Simulation summary

With r2SCAN+rVV10, we obtain for one Xe atom in hydrogenated amorphous silicon carbonitride (SiCN:H) with 39% H (modelled as Si36N22C28H54) (remark: not checked against measurements; the glass is a bond-switching model) a median permeation barrier over 5 cells (highest point on the lowest-barrier path through the glass, relative to the free gas) of 1.46 eV, a ZPE-corrected permeation barrier (highest point on the lowest-barrier path through the glass, relative to the free gas, median of 5 cells) of 1.48 eV, a 5-cell median of the bottleneck energy on the easiest diffusion path through the glass, relative to the most stable site of 1.50 eV and an E_top − E_site for diffusion, ZPE included (highest point of the easiest path through the glass above the lowest-energy site, 5-cell median) of 1.50 eV.